Calculated properties

| formula | symmetry | functional | remark | result |
|---|---|---|---|---|
| LaPd₂Ga | R3̄m | DFT (r2SCAN) | - | heat of formation -0.87 eV per atom |
| WMo₃ | Immm | r2SCAN+SOC | - | average volume per atom 15.7 Å^3/atom |
| Li2SrS2 | P-3m1 | evGW0@PBEsol | - | computed Eg (direct) 5.525 eV |
| YFBr₂ | P6₃/mmc | PET-MAD-S 1.6+D3(BJ) (machine-learned potential) | without LO-TO splitting | maximum zone-center phonon frequency (no LO-TO splitting) 351 cm^-1 |
| ScInGa₂N₄ | P3m1 | DFT (r2SCAN) | without LO-TO splitting | maximum zone-center phonon frequency (no LO-TO splitting) 696 cm^-1 |
| RbKCl₂F₂ | Cmcm | DFT (r2SCAN) | - | volumetric mass density 2.762 g/cm³; mean nearest-neighbour (NN) spacing 2.392 Å; a 5.488 Å; unit-cell edge length b 18.62 Å; lattice constant c 5.495 Å; average distance from Rb to its 5 nearest neighbors 2.769 Å |
| CsYIn₂Br₆ | R3 | hybrid DFT (HSE06) | - | softest optical mode frequency at q = 0 (negative if unstable) 28.20 cm^-1 |
| La₂GaSe | R3̄m | MACE-MPA-0 (machine-learned potential) | - | C44 39.74 GPa; Voigt-Reuss-Hill Poisson ratio ν_VRH 0.323; polycrystalline longitudinal sound velocity 3.764 km s⁻¹; aggregate shear-wave velocity VS 1.924 km s⁻¹; Debye temperature ΘD from the average sound velocity 206.8 K |
| RbCdSbBr2Cl4 | C2 | DFT (r2SCAN) | doubtful | electron effective mass 1.33 m0 |
| Sr₂CdB₂O₆ | C2/m | SevenNet-0 (machine-learned potential) | - | Debye temperature ΘD from the average sound velocity 390.0 K |
| SrMgHfPt₂ | I4̄m2 | HSE12s | - | computed band-gap energy 0.00 eV |
| CuAl₃P₂S₂ | P4̄m2 | DFT (PBEsol) | - | Debye temperature ΘD from the average sound velocity 456.3 K |